First-principles data

Crystal & Space group & Functional & Result \\
\hline
Sr5Hf3F22 & P21212 & DFT-r2SCAN & 5d orbital population per Hf atom (occupied states) 1.4; DOS-weighted average of E − E$_{VBM}$ over occupied Hf 5d states -3.05 eV; 2p orbital population per F atom (occupied states) 5.6; DOS-weighted average of E − E$_{VBM}$ over occupied F 2p states -1.62 eV \\
Mn$_2$NiLi$_2$O$_6$ & Cmce & r²SCAN+U & 3d orbital population per Ni atom (occupied states) 8.2; DOS-weighted average of E − E$_{VBM}$ over occupied Ni 3d states -2.44 eV; 3d orbital population per Mn atom (occupied states) 4.8; DOS-weighted average of E − E$_{VBM}$ over occupied Mn 3d states -4.15 eV; 2p orbital population per O atom (occupied states) 5.0; DOS-weighted average of E − E$_{VBM}$ over occupied O 2p states -3.14 eV \\
Co$_8$Y$_3$CaP$_8$ & P4/mmm & DFT-r2SCAN & 4d orbital population per Y atom (occupied states) 2.3; 3d orbital population per Co atom (occupied states) 8.0; occupied Co 3d band centre relative to E$_F$ -2.29 eV; 3p orbital population per P atom (occupied states) 3.7; occupied P 3p band centre relative to E$_F$ -5.13 eV \\
GaAu$_3$Pd$_{12}$ & P4/mmm & DFT-r2SCAN & 4p orbital population per Ga atom (occupied states) 2.0; occupied Ga 4p band centre relative to E$_F$ -3.91 eV \\
InPt$_2$La$_2$ & Cmmm & DFT-r2SCAN & 5d orbital population per La atom (occupied states) 2.1; occupied La 5d band centre relative to E$_F$ -2.74 eV; 4f orbital population per La atom (occupied states) 0.2; occupied La 4f band centre relative to E$_F$ -2.27 eV; 5d orbital population per Pt atom (occupied states) 8.9; occupied Pt 5d band centre relative to E$_F$ -3.35 eV \\
ScMnLa$_2$Se$_5$ & Cmc2$_1$ & DFT-r2SCAN & 5d orbital population per La atom (occupied states) 1.8; 4f orbital population per La atom (occupied states) 0.2; occupied La 4f band centre relative to E$_F$ -3.01 eV; 3d orbital population per Mn atom (occupied states) 5.4; occupied Mn 3d band centre relative to E$_F$ -4.19 eV; 3d orbital population per Sc atom (occupied states) 1.7 \\
PtCoO$_4$ & P2$_1$/c & r²SCAN+U & 3d orbital population per Co atom (occupied states) 7.1; occupied Co 3d band centre relative to E$_F$ -3.19 eV; 5d orbital population per Pt atom (occupied states) 7.4; occupied Pt 5d band centre relative to E$_F$ -4.85 eV; 2p orbital population per O atom (occupied states) 4.9; occupied O 2p band centre relative to E$_F$ -4.14 eV \\
Zn$_2$Ni$_3$Ca$_2$ & C2/m & DFT-r2SCAN & 3d orbital population per Ni atom (occupied states) 9.1; occupied Ni 3d band centre relative to E$_F$ -1.60 eV; 3d orbital population per Zn atom (occupied states) 10; occupied Zn 3d band centre relative to E$_F$ -7.35 eV \\
PtIrRuV & Pmmm & DFT-r2SCAN & 3d orbital population per V atom (occupied states) 3.8; occupied V 3d band centre relative to E$_F$ -2.59 eV; 4d orbital population per Ru atom (occupied states) 7.3; occupied Ru 4d band centre relative to E$_F$ -2.97 eV; 5d orbital population per Ir atom (occupied states) 7.9; occupied Ir 5d band centre relative to E$_F$ -3.66 eV \\
ZnRhNiHf & F$\bar{4}$3m & DFT-r2SCAN & 5d orbital population per Hf atom (occupied states) 3.2; occupied Hf 5d band centre relative to E$_F$ -3.11 eV; 3d orbital population per Ni atom (occupied states) 8.9; occupied Ni 3d band centre relative to E$_F$ -2.18 eV; 4d orbital population per Rh atom (occupied states) 8.4; occupied Rh 4d band centre relative to E$_F$ -3.08 eV \\
Pt$_2$NiFe & P4/mmm & DFT-r2SCAN & 3d orbital population per Fe atom (occupied states) 6.4; occupied Fe 3d band centre relative to E$_F$ -4.14 eV; 3d orbital population per Ni atom (occupied states) 8.8; occupied Ni 3d band centre relative to E$_F$ -2.20 eV; 5d orbital population per Pt atom (occupied states) 9.0; occupied Pt 5d band centre relative to E$_F$ -3.93 eV \\
La4SnSb2 & I-42d & r²SCAN+rVV10 & 5d orbital population per La atom (occupied states) 2.1; occupied La 5d band centre relative to E$_F$ -2.01 eV; 4f orbital population per La atom (occupied states) 0.1; occupied La 4f band centre relative to E$_F$ -1.60 eV; 5s orbital population per Sn atom (occupied states) 1.3; occupied Sn 5s band centre relative to E$_F$ -7.03 eV \\
Zr6RhGa2 & P-62m & DFT-r2SCAN & 4d orbital population per Zr atom (occupied states) 3.0; occupied Zr 4d band centre relative to E$_F$ -1.53 eV; 4d orbital population per Rh atom (occupied states) 8.2; occupied Rh 4d band centre relative to E$_F$ -3.38 eV; 4s orbital population per Ga atom (occupied states) 1.2; occupied Ga 4s band centre relative to E$_F$ -6.34 eV \\
Ga$_{16}$Co$_3$Y$_4$ & P4/mmm & DFT-r2SCAN & 4d orbital population per Y atom (occupied states) 2.4; occupied Y 4d band centre relative to E$_F$ -2.87 eV; 3d orbital population per Co atom (occupied states) 8.0; occupied Co 3d band centre relative to E$_F$ -1.70 eV; 4s orbital population per Ga atom (occupied states) 1.1; occupied Ga 4s band centre relative to E$_F$ -6.55 eV \\
Y$_4$SrTe$_6$ & Cmcm & r²SCAN+rVV10 & 4d orbital population per Y atom (occupied states) 2.1; 5s orbital population per Te atom (occupied states) 1.7; occupied Te 5s band centre relative to E$_F$ -12.11 eV; 5p orbital population per Te atom (occupied states) 4.7; occupied Te 5p band centre relative to E$_F$ -3.72 eV \\
IrTa$_2$Ti & P4$_2$/mmc & DFT-r2SCAN & 3d orbital population per Ti atom (occupied states) 2.9; occupied Ti 3d band centre relative to E$_F$ -1.63 eV; 5d orbital population per Ta atom (occupied states) 4.1; occupied Ta 5d band centre relative to E$_F$ -2.38 eV; 5d orbital population per Ir atom (occupied states) 7.8; occupied Ir 5d band centre relative to E$_F$ -3.46 eV \\
TlNiS$_2$O$_8$ & C2/m & r²SCAN+U & 6s orbital population per Tl atom (occupied states) 1.9; occupied Tl 6s band centre relative to E$_F$ -1.71 eV; 6p orbital population per Tl atom (occupied states) 0.4; occupied Tl 6p band centre relative to E$_F$ -3.85 eV; 3d orbital population per Ni atom (occupied states) 8.1; occupied Ni 3d band centre relative to E$_F$ -2.96 eV \\
Cu4ZnFeGe2S8 & Amm2 & DFT-r2SCAN & 4s orbital population per Ge atom (occupied states) 1.3; DOS-weighted average of E − E$_{VBM}$ over occupied Ge 4s states -10.77 eV; 4p orbital population per Ge atom (occupied states) 2.2; 3p orbital population per S atom (occupied states) 4.8; DOS-weighted average of E − E$_{VBM}$ over occupied S 3p states -4.26 eV \\
SnAu$_4$CuMg$_2$ & R$\bar{3}$m & DFT-r2SCAN & 3d orbital population per Cu atom (occupied states) 9.8; occupied Cu 3d band centre relative to E$_F$ -2.55 eV; 5d orbital population per Au atom (occupied states) 9.8; occupied Au 5d band centre relative to E$_F$ -5.08 eV; 5s orbital population per Sn atom (occupied states) 1.7; occupied Sn 5s band centre relative to E$_F$ -7.58 eV \\
BiScYTe & R3m & r²SCAN+rVV10 & 6p orbital population per Bi atom (occupied states) 3.9; occupied Bi 6p band centre relative to E$_F$ -2.71 eV; 5s orbital population per Te atom (occupied states) 1.7; occupied Te 5s band centre relative to E$_F$ -12.27 eV; 5p orbital population per Te atom (occupied states) 4.6; occupied Te 5p band centre relative to E$_F$ -3.94 eV \\
Ga$_2$IrSc & P2$_1$/m & DFT-r2SCAN & 3d orbital population per Sc atom (occupied states) 1.7; occupied Sc 3d band centre relative to E$_F$ -2.22 eV; 5d orbital population per Ir atom (occupied states) 8.1; occupied Ir 5d band centre relative to E$_F$ -2.83 eV; 4s orbital population per Ga atom (occupied states) 1.1; occupied Ga 4s band centre relative to E$_F$ -7.04 eV \\
Mn2FeF8 & I-42m & r²SCAN+U & 3d orbital population per Mn atom (occupied states) 4.9; occupied Mn 3d band centre relative to E$_F$ -3.38 eV; 3d orbital population per Fe atom (occupied states) 5.6; occupied Fe 3d band centre relative to E$_F$ -7.17 eV; 2p orbital population per F atom (occupied states) 5.7; occupied F 2p band centre relative to E$_F$ -4.62 eV \\
LaYGaSi & Amm2 & DFT-r2SCAN & 5d orbital population per La atom (occupied states) 2.3; occupied La 5d band centre relative to E$_F$ -1.82 eV; 4f orbital population per La atom (occupied states) 0.1; occupied La 4f band centre relative to E$_F$ -1.48 eV; 4d orbital population per Y atom (occupied states) 1.9; occupied Y 4d band centre relative to E$_F$ -1.80 eV \\
VBiPb$_2$O$_6$ & Pnma & DFT-r2SCAN & 6s orbital population per Pb atom (occupied states) 1.8; DOS-weighted average of E − E$_{VBM}$ over occupied Pb 6s states -5.38 eV; 6p orbital population per Pb atom (occupied states) 1.0; DOS-weighted average of E − E$_{VBM}$ over occupied Pb 6p states -2.75 eV; 6s orbital population per Bi atom (occupied states) 1.8; DOS-weighted average of E − E$_{VBM}$ over occupied Bi 6s states -8.12 eV \\
C16H11NO3 & P-1 & r²SCAN+rVV10 & 2p orbital population per C atom (occupied states) 2.7; DOS-weighted average of E − E$_{VBM}$ over occupied C 2p states -4.92 eV; 1s orbital population per H atom (occupied states) 0.7; DOS-weighted average of E − E$_{VBM}$ over occupied H 1s states -5.94 eV; 2p orbital population per O atom (occupied states) 4.5; DOS-weighted average of E − E$_{VBM}$ over occupied O 2p states -3.85 eV \\
Zr5Fe2Bi & I4/mcm & DFT-r2SCAN & 4d orbital population per Zr atom (occupied states) 3.1; occupied Zr 4d band centre relative to E$_F$ -1.71 eV; 3d orbital population per Fe atom (occupied states) 6.7; occupied Fe 3d band centre relative to E$_F$ -2.36 eV; 6s orbital population per Bi atom (occupied states) 1.6; occupied Bi 6s band centre relative to E$_F$ -11.77 eV \\
HgSnTeO6 & P-31c & DFT-r2SCAN & 5s orbital population per Te atom (occupied states) 0.7; DOS-weighted average of E − E$_{VBM}$ over occupied Te 5s states -9.56 eV; 5p orbital population per Te atom (occupied states) 1.2; DOS-weighted average of E − E$_{VBM}$ over occupied Te 5p states -5.24 eV; 2p orbital population per O atom (occupied states) 5.0; DOS-weighted average of E − E$_{VBM}$ over occupied O 2p states -2.53 eV \\
MnLaGeO$_5$ & P$\bar{1}$ & r²SCAN+U & 5d orbital population per La atom (occupied states) 1.1; DOS-weighted average of E − E$_{VBM}$ over occupied La 5d states -3.63 eV; 4f orbital population per La atom (occupied states) 0.2; DOS-weighted average of E − E$_{VBM}$ over occupied La 4f states -2.62 eV; 3d orbital population per Mn atom (occupied states) 4.9; DOS-weighted average of E − E$_{VBM}$ over occupied Mn 3d states -3.45 eV \\
Te & R-3m & r²SCAN+rVV10 & 5s orbital population per Te atom (occupied states) 1.9; DOS-weighted average of E − E$_{VBM}$ over occupied Te 5s states -11.26 eV; 5p orbital population per Te atom (occupied states) 4.0; DOS-weighted average of E − E$_{VBM}$ over occupied Te 5p states -3.01 eV \\
Y$_3$Ca$_3$Ge$_4$ & Amm2 & DFT-r2SCAN & 4d orbital population per Y atom (occupied states) 2.1; occupied Y 4d band centre relative to E$_F$ -1.58 eV; 4s orbital population per Ge atom (occupied states) 1.5; occupied Ge 4s band centre relative to E$_F$ -8.25 eV; 4p orbital population per Ge atom (occupied states) 3.5; occupied Ge 4p band centre relative to E$_F$ -2.07 eV \\
In$_3$Ni$_2$Ca$_3$ & C2/m & DFT-r2SCAN & 3d orbital population per Ni atom (occupied states) 9.0; occupied Ni 3d band centre relative to E$_F$ -1.67 eV; 5s orbital population per In atom (occupied states) 1.5; occupied In 5s band centre relative to E$_F$ -5.49 eV; 5p orbital population per In atom (occupied states) 2.7; occupied In 5p band centre relative to E$_F$ -1.97 eV \\
Ga$_2$VNb$_2$ & P4/mbm & DFT-r2SCAN & 4p orbital population per Ga atom (occupied states) 2.3; occupied Ga 4p band centre relative to E$_F$ -2.80 eV \\